1. CuZnO2 (#166), at a pressure of 12 GPa: PBE+U calculated band gap 0.00 eV